1. tetragonal Sr₂Ca₂Sb₂S (#139): DFT (r2SCAN) hole mass (harmonic mean over directions) 0.405 m_e